{"compound": "Ag2HgSiS3Te", "space_group": "Cm", "method": "r²SCAN", "hole mass (harmonic mean over directions) [m_e]": 0.744}
{"compound": "ordered In0.5Ga0.5Sb0.5As0.5", "space_group": "P4/nmm", "method": "HSE06", "volume [Å³ per atom]": 23.2}
{"compound": "SnSi4C5", "space_group": "Imm2", "method": "HSE06", "electron effective mass [electron masses]": 0.29}
{"compound": "AlSBr", "space_group": "C2/m", "method": "r2SCAN+rVV10", "formation energy [eV per atom]": -1.39}